First-principles data

According to PBE, Al<sub>4</sub>InSb<sub>5</sub> in R3m, no. 160 has a hole mass (harmonic mean over directions) of 0.140 m_e, a shear modulus (Hill average) of 26.95 GPa, a Young's modulus (Hill average) of 67.83 GPa, an elastic constant C11 of 87.48 GPa and an elastic constant C12 of 28.71 GPa.
According to PBE, Al<sub>4</sub>AsP<sub>3</sub> in P-43m, no. 215 has a hole mass (harmonic mean over directions) of 0.319 m_e.
At the PBE level, Pt<sub>3</sub>Cs<sub>2</sub>S<sub>2</sub>Se<sub>2</sub> in Fmm2, no. 42 shows a hole mass (harmonic mean over directions) of 1.094 m_e.
According to LDA, CdZn<sub>3</sub>Se<sub>4</sub>O<sub>12</sub> in P-1, no. 2 has a hole mass (harmonic mean over directions) of 1.978 m_e and an energy of mixing from CdSeO3 and ZnSeO3 in the Pnma structure of 7.407 meV/atom.
According to WC, PbBaSSe in R3m, no. 160 has a hole mass (harmonic mean over directions) of 0.406 m_e.
At the r2SCAN level, Al<sub>5</sub>GaSb<sub>5</sub>As in Pmm2, no. 25 shows a hole mass (harmonic mean over directions) of 0.261 m_e and an energy of mixing from GaAl5As6 and GaAl5Sb6 in the Pmm2 structure of 11.86 meV/atom.
At the PBEsol level, Sc2GaPO7 in Cm shows a hole mass (harmonic mean over directions) of 2.671 m_e.
According to LDA, a two-dimensional crystal of SnGeSe<sub>2</sub> in Pmc2<sub>1</sub>, no. 26 (1-layer-thick film) has a hole mass (harmonic mean over directions) of 0.205 m_e.